Calculated properties

Al6 Pt4 Rh1 Ru1 (I4/mmm, no. 139) was studied in r²SCAN (remark: doubtful: the cell and its end members may not have kept one structure), where its formation energy referenced to the P4/mmm phases of RhPt₂Al₃ and RuPt₂Al₃ equals 0.346 meV atom⁻¹.